Calculated properties

La₃Ta₂N₆ (I4/mmm) by GGA-PBE -> calculated density 8.50 g/cm³, formation energy ΔEcp relative to the most competing phases -202 meV per atom, E_coh 6.91 eV/atom, DOS at the Fermi level 0.19 per eV per atom
Mg3Au (P63cm) by r²SCAN -> calculated density 5.64 g/cm³, formation energy ΔEcp relative to the most competing phases -37 meV per atom, E_coh 2.57 eV/atom, DOS at the Fermi level 0.28 per eV per atom
Mn2Fe2GeN5 (C2) by r²SCAN -> calculated density 5.39 g/cm³, formation energy ΔEcp relative to the most competing phases 36 meV per atom, E_coh 4.66 eV/atom, DOS at the Fermi level 0.28 per eV per atom
TiMn₂Ni₄Al (P4/mmm) by r²SCAN -> calculated density 7.03 g/cm³, E_coh 4.56 eV/atom, DOS at the Fermi level 0.583 per eV per atom
GaTaO₄ (Pc) by r²SCAN -> calculated density 8.53 g/cm³, formation energy ΔEcp relative to the most competing phases 32 meV per atom, E_coh 6.35 eV/atom
Ni₃PdO₄ (R-3m) by r2SCAN+U -> calculated density 7.39 g/cm³, formation energy ΔEcp relative to the most competing phases 135 meV per atom
YFeSi (P4/nmm) by GGA-PBEsol -> calculated density 5.59 g/cm³, DOS at the Fermi level 0.93 per eV per atom
MnZn2 (P6/mmm) by GGA-PBE -> calculated density 7.27 g/cm³, formation energy ΔEcp relative to the most competing phases 48 meV per atom, E_coh 2.01 eV/atom, DOS at the Fermi level 0.42 per eV per atom
K₂HgPb (Cmcm) by r²SCAN -> calculated density 5.23 g/cm³, formation energy ΔEcp relative to the most competing phases 7 meV per atom, E_coh 1.55 eV/atom
TiTaS₄ (P312) by r2SCAN+rVV10 -> calculated density 5.10 g/cm³, formation energy ΔEcp relative to the most competing phases -3 meV per atom, E_coh 5.62 eV/atom, DOS at the Fermi level 0.41 per eV per atom
K₃MoF₆ (Fm-3m) by GGA-PBE -> calculated density 2.85 g/cm³, formation energy ΔEcp relative to the most competing phases 44 meV per atom, E_coh 4.18 eV/atom [measured: density = 3.23 g/cm³ ((NH4)3FeF6 type)]
Rb₃K₂I₅ (C2/m) by r2SCAN+rVV10 -> calculated density 3.47 g/cm³, formation energy ΔEcp relative to the most competing phases 2 meV per atom, E_coh 2.86 eV/atom
Ba₂BiScO₆ (R-3), non-spin-polarized by GGA-PBE -> calculated density 6.86 g/cm³, E_coh 5.32 eV/atom
hexagonal LaPO₄ by GGA-PBE -> calculated density 3.91 g/cm³, formation energy ΔEcp relative to the most competing phases -135 meV per atom, E_coh 6.38 eV/atom [measured: LaPO4 (monazite, P21/c): density = 5.08 g/cm³ (calculated from cell)]
Tl₇V₂O₂Br₈ (Immm) by r2SCAN+U+rVV10 -> calculated density 7.41 g/cm³, formation energy ΔEcp relative to the most competing phases 62 meV per atom, DOS at the Fermi level 0.06 per eV per atom
MgTi₂O₄ (I4₁/a) by r2SCAN+U -> calculated density 3.89 g/cm³, formation energy ΔEcp relative to the most competing phases -13 meV per atom [measured: MgTi2O4 (spinel, Fd-3m): density = 4.05 g/cm³ (pycnometry)]
tetragonal scheelite LuNbO₄ by GGA-PBE -> calculated density 7.50 g/cm³, E_coh 7.06 eV/atom
OsBe (Pm-3m) by GGA-PBE -> calculated density 15.05 g/cm³, E_coh 6.09 eV/atom, DOS at the Fermi level 0.76 per eV per atom
cubic Na₃SbS₄ by r2SCAN+rVV10 -> calculated density 2.94 g/cm³, formation energy ΔEcp relative to the most competing phases -15 meV per atom, E_coh 3.25 eV/atom
EuIn (Pm-3m) by GGA-PBE -> calculated density 7.18 g/cm³, formation energy ΔEcp relative to the most competing phases -55 meV per atom, E_coh 2.62 eV/atom, DOS at the Fermi level 1.11 per eV per atom
KLi2GdN2 (P-3m1) by r²SCAN -> calculated density 4.67 g/cm³, formation energy ΔEcp relative to the most competing phases 172 meV per atom, E_coh 3.57 eV/atom
V5Fe8Al3 (Pm-3m) by r²SCAN -> calculated density 6.93 g/cm³, formation energy ΔEcp relative to the most competing phases 44 meV per atom, E_coh 4.65 eV/atom, DOS at the Fermi level 0.48 per eV per atom
CrNiRh (P4mm) by r²SCAN -> calculated density 9.45 g/cm³, formation energy ΔEcp relative to the most competing phases 71 meV per atom, E_coh 4.56 eV/atom, DOS at the Fermi level 1.29 per eV per atom
LiMn₄O₈ (I4₁/a) by r2SCAN+U -> calculated density 4.90 g/cm³, DOS at the Fermi level 0.158 per eV per atom
TlI-type AgCl by GGA-PBE -> calculated density 5.55 g/cm³, E_coh 2.39 eV/atom [measured: AgCl (Fm-3m): cohesive energy = 545 kJ/mol, or 2.82 eV per atom (heats of formation); AgCl (cerargyrite, Fm-3m): density = 5.55 g/cm³ (298 K)]
CsAlSnSe₃ (Cmc2₁) by GGA-PBE -> calculated density 4.27 g/cm³, formation energy ΔEcp relative to the most competing phases 5 meV per atom, E_coh 3.41 eV/atom
NaEu₂SbO₆ (R3) by r²SCAN -> calculated density 6.55 g/cm³, formation energy ΔEcp relative to the most competing phases 99 meV per atom, E_coh 4.92 eV/atom
Zn2Mn3O8 (R-3m) by r²SCAN -> calculated density 5.23 g/cm³, E_coh 4.56 eV/atom [measured: Zn2Mn3O8 (ordered spinel): density = 5.06 g/cm³ (X-ray density)]
Tl₃CrBrCl₄ (C2) by r2SCAN+U+rVV10 -> calculated density 5.87 g/cm³, formation energy ΔEcp relative to the most competing phases 37 meV per atom
NaAgPdBr₆ (R3) by r2SCAN+rVV10 -> calculated density 4.92 g/cm³, formation energy ΔEcp relative to the most competing phases 37 meV per atom, E_coh 2.58 eV/atom
Ag5Fe3Al2S10 (C2) by r²SCAN -> calculated density 4.27 g/cm³, formation energy ΔEcp relative to the most competing phases 19 meV per atom, E_coh 3.86 eV/atom
FeVMoO7 (R3) by r2SCAN+U -> calculated density 3.00 g/cm³, formation energy ΔEcp relative to the most competing phases 6 meV per atom